Simulation summary

With HSEsol+SOC, we obtain for LaYBi (#139) a calculated energy band gap of 0.00 eV.

Calculations on In4Ga11GeP4Sb12 (Cm) with OFR2 yield an average DOS within approximately ±0.4 eV of the Fermi level of 0.115 states/eV per atom.

Calculations on V_Be× in SrBeAsH (#129) (32-atom simulation cell) with HSE06 yield a calculated widest gap in the density of states around E_F of 1.361 eV and a calculated occupied-unoccupied gap of 0.000 eV.

Calculations on the (11-20) face of CoNi2Cu5 (#160) (6.2 Å thick film) with r²SCAN yield a total magnetic moment per atom of 0.42 μB/atom.

With PBEsol, we obtain for Sc_Zr× in Sc2ZrPd (#123) (relative to the pure elements, supercell of 32 atoms) a formation enthalpy of 0.11 eV.

With PBEsol, we obtain for P_S (next to 6 Y) in SrY2S3 (#164) (1 in every 12 substituted) an energy of substitution of 0.56 eV.

Calculations on Ag_Ni in Ni2As (#225) (1 in every 16 substituted) with mBEEF (remark: doubtful: it includes the strain energy of another functional's geometry) yield an energy of substitution of 1.43 eV.

Calculations on the (010) face of Bi4S5Se (#12) (6.1 Å thick film) with LDA (remark: doubtful: it includes the strain energy of another functional's geometry) yield an E_surf of 0.45 J m-2.